First-principles data

r2SCAN predicts that a monoclinic HfMo$_2$O$_8$(11$\bar{1}$) slab (space group C2/c) (terminated by 2 O over O) has an occupied surface-state energy relative to the VBM of 0.29 eV and a mean of the two principal surface stresses (tension positive) of 1.3 N/m.
r2SCAN gives the (011) surface of BaIn2O4 (space group P21/c) (ending in O (out of BaIn2O2) over BaIn2O (out of BaIn2O2) and 2 O) an occupied surface-state energy relative to the VBM of 0.42 eV and a mean of the two principal surface stresses (tension positive) of 0.3 N/m.
r2SCAN predicts that the (10$\bar{1}$0) facet of strontium hexaaluminate (SrAl$_{12}$O$_{19}$) (terminated by Sr (out of SrAl$_6$O$_2$) over O, a half layer of O, Al$_6$O$_2$ (out of SrAl$_6$O$_2$) and 2 O) has an occupied surface-state energy relative to the VBM of 0.78 eV, an empty surface state depth below E$_C$ of 1.13 eV and a mean of the two principal surface stresses (tension positive) of 2.8 N/m.
r²SCAN+U gives the (130) facet of MgFe$_2$O$_4$ (magnesium iron oxide) (space group Cmcm) (terminated by O over Mg) an occupied surface-state energy relative to the VBM of 0.11 eV and a mean of the two principal surface stresses (tension positive) of 3.4 N/m.
r2SCAN predicts that the (102) surface of SrMgAsF (space group P4/nmm) (ending in MgF over As) has an occupied surface-state energy relative to the VBM of 0.39 eV and a mean of the two principal surface stresses (tension positive) of 1.1 N/m.
r²SCAN+rVV10 predicts that a Sr$_5$Sb$_3$F(001) slab (space group I4/mcm) (terminated by a half layer of SbF over 2 Sr) has an occupied surface-state energy relative to the VBM of 0.11 eV, an empty surface state depth below E$_C$ of 0.22 eV and a mean of the two principal surface stresses (tension positive) of -0.9 N/m.
r²SCAN+U gives the (100) facet of V$_2$WO$_6$ (vanadium tungsten oxide) (space group P4$_2$/mnm) (terminated by 3 O over V$_2$W) an occupied surface-state energy relative to the VBM of 0.29 eV and a mean of the two principal surface stresses (tension positive) of 0.5 N/m.
r2SCAN gives the (121) facet of bismutocolumbite (BiNbO$_4$) (terminated by O over O and 2 O) an occupied surface-state energy relative to the VBM of 0.23 eV, an empty surface state depth below E$_C$ of 0.10 eV and a mean of the two principal surface stresses (tension positive) of 1.0 N/m.
r2SCAN gives a Ga$_2$GeS(101) slab (space group I$\bar{4}$2d) (terminated by a half layer of Ga over S, Ga and Ge) an occupied surface-state energy relative to the VBM of 0.33 eV, an empty surface state depth below E$_C$ of 0.15 eV and a mean of the two principal surface stresses (tension positive) of 1.6 N/m.
r2SCAN gives cesium yttrium pyrophosphate(001) surface (space group P21/c, no. 14) (terminated by O over O and Cs) an occupied surface-state energy relative to the VBM of 0.59 eV and a mean of the two principal surface stresses (tension positive) of 0.5 N/m.
r2SCAN gives the (0001) facet of PdZrF$_6$ (palladium zirconium fluoride) (space group R$\bar{3}$) (terminated by a half layer of Pd over 3 F) an occupied surface-state energy relative to the VBM of 0.34 eV, an empty surface state depth below E$_C$ of 0.23 eV and a mean of the two principal surface stresses (tension positive) of 0.0 N/m.
r2SCAN predicts that the (001) facet of AlTaO$_4$ (aluminum tantalum oxide) (space group C2/m) (terminated by 2 O over Al) has an occupied surface-state energy relative to the VBM of 0.39 eV and a mean of the two principal surface stresses (tension positive) of 4.8 N/m.
r²SCAN+U predicts that the (110) surface of CrTiWO6 (space group P42nm) (ending in O (out of 3 O) over 2 O (out of 3 O) and Cr2Ti2W2O6) has an occupied surface-state energy relative to the VBM of 0.50 eV and a mean of the two principal surface stresses (tension positive) of 1.3 N/m.
r2SCAN predicts that the (010) surface of Zn3MoN4 (space group Pmn21) (ending in Zn2N2 over ZnMoN) has an occupied surface-state energy relative to the VBM of 0.17 eV and a mean of the two principal surface stresses (tension positive) of -1.3 N/m.
r2SCAN gives the (10-10) surface of Ba5Er2Al2ZrO13 (space group P63/mmc) (ending in Al2O (out of Ba3Er2Al2O3) over half a plane of O, Ba3Er2O2 (out of Ba3Er2Al2O3) and 4 O) (remark: 4f levels left out) an occupied surface-state energy relative to the VBM of 0.36 eV, an empty surface state depth below E$_C$ of 0.63 eV and a mean of the two principal surface stresses (tension positive) of 0.8 N/m.
r²SCAN+U predicts that the (010) facet of La$_3$MoO$_7$ (lanthanum molybdenum oxide) (space group P2$_1$2$_1$2$_1$) (terminated by O over O (out of 3 O), a half layer of La$_2$Mo$_2$, 2 O (out of 3 O), La$_4$O$_6$, O, 3 O and La$_2$Mo$_2$) has an occupied surface-state energy relative to the VBM of 0.11 eV and a mean of the two principal surface stresses (tension positive) of 0.9 N/m.
r2SCAN predicts that a Zn$_2$SiO$_4$(001) slab (space group I$\bar{4}$2d) (terminated by 2 O over a half layer of Zn and Si) has an occupied surface-state energy relative to the VBM of 0.82 eV and a mean of the two principal surface stresses (tension positive) of 2.3 N/m.
r2SCAN gives a BaS$_2$O$_7$(101) slab (space group P$\bar{1}$) (terminated by O over O) an occupied surface-state energy relative to the VBM of 0.49 eV and a mean of the two principal surface stresses (tension positive) of 0.5 N/m.
r²SCAN+U predicts that the (001) facet of CaCr$_2$O$_4$ (calcium chromium oxide) (space group Pnma) (terminated by O over CaO) has an occupied surface-state energy relative to the VBM of 1.14 eV, an empty surface state depth below E$_C$ of 0.61 eV and a mean of the two principal surface stresses (tension positive) of -0.4 N/m.
r²SCAN+U gives the (001) surface of WOF3 (space group P212121) (ending in half a plane of F over W) an occupied surface-state energy relative to the VBM of 0.33 eV and a mean of the two principal surface stresses (tension positive) of -0.6 N/m.
r2SCAN gives the (101) surface of SrAgSeF (space group P4/nmm) (ending in Sr over AgF) an occupied surface-state energy relative to the VBM of 0.39 eV and a mean of the two principal surface stresses (tension positive) of -0.2 N/m.
r2SCAN gives the (21$\bar{3}$1) facet of La$_6$MoO$_{12}$ (lanthanum molybdenum oxide) (space group R$\bar{3}$) (terminated by O over O and 2 O) an occupied surface-state energy relative to the VBM of 0.28 eV and a mean of the two principal surface stresses (tension positive) of 1.3 N/m.
r²SCAN+rVV10 gives the (210) facet of BaGaAlSe$_4$ (barium gallium aluminum selenide) (space group P4/nbm) (terminated by BaSe (out of BaGaAlSe$_2$) over Se, GaAlSe (out of BaGaAlSe$_2$) and Se) an occupied surface-state energy relative to the VBM of 0.10 eV and a mean of the two principal surface stresses (tension positive) of 0.1 N/m.
r2SCAN predicts that the (100) facet of La$_4$Cu$_3$MoO$_{12}$ (lanthanum copper molybdenum oxide) (space group P2$_1$/m) (terminated by O over Cu, MoO$_4$ and 2 O) has an occupied surface-state energy relative to the VBM of 0.25 eV and a mean of the two principal surface stresses (tension positive) of 0.9 N/m.
r2SCAN gives a LiGaSiO$_4$(210) slab (space group Pna2$_1$) (terminated by O over GaO) an occupied surface-state energy relative to the VBM of 1.23 eV, an empty surface state depth below E$_C$ of 0.51 eV and a mean of the two principal surface stresses (tension positive) of 0.1 N/m.
r²SCAN+U predicts that a Mn(SeO$_3$)$_2$(001) slab (space group P2$_1$/c) (terminated by a half layer of Mn over O) has an occupied surface-state energy relative to the VBM of 0.49 eV, an empty surface state depth below E$_C$ of 1.00 eV and a mean of the two principal surface stresses (tension positive) of 0.1 N/m.
r2SCAN gives the (110) surface of NaS2 (space group I-42d) (ending in S over 2 S) an occupied surface-state energy relative to the VBM of 0.42 eV and a mean of the two principal surface stresses (tension positive) of 0.0 N/m.
r2SCAN predicts that a wurtzite-derived ZnSiN$_2$(010) slab (terminated by N over ZnSi) has an occupied surface-state energy relative to the VBM of 0.20 eV, an empty surface state depth below E$_C$ of 0.45 eV and a mean of the two principal surface stresses (tension positive) of -1.1 N/m.
r2SCAN gives a Li$_2$U$_3$O$_7$(PO$_4$)$_2$(103) slab (space group I4$_1$/amd) (terminated by O over Li, UO$_3$ (out of U$_2$O$_5$), O, P, O, UO$_2$ (out of U$_2$O$_5$), O, OP and UO$_4$) an occupied surface-state energy relative to the VBM of 0.58 eV, an empty surface state depth below E$_C$ of 1.17 eV and a mean of the two principal surface stresses (tension positive) of 0.3 N/m.
r2SCAN predicts that the (101) surface of LiGdCl4 (space group I41/a) (ending in Cl over Li) has an occupied surface-state energy relative to the VBM of 0.33 eV and a mean of the two principal surface stresses (tension positive) of 0.3 N/m.
r2SCAN gives the (10$\bar{1}$0) facet of Dy$_3$CoGaSe$_7$ (dysprosium cobalt gallium selenide) (space group P6$_3$) (terminated by a half layer of Co over Se, Se, Se, Dy, Dy, Se, GaSe, Dy, Se, Se, Se, Se, Dy, GaSe, Se, Dy, Dy, Se, Se, Se and 2 Co) (remark: 4f levels left out) an occupied surface-state energy relative to the VBM of 0.23 eV and a mean of the two principal surface stresses (tension positive) of -0.3 N/m.
r²SCAN+rVV10 gives the (110) facet of Dy$_2$CdS$_4$ (dysprosium cadmium sulfide) (space group Fd$\bar{3}$m) (terminated by a half layer of Dy over S) (remark: 4f levels left out) an occupied surface-state energy relative to the VBM of 0.67 eV and a mean of the two principal surface stresses (tension positive) of 0.2 N/m.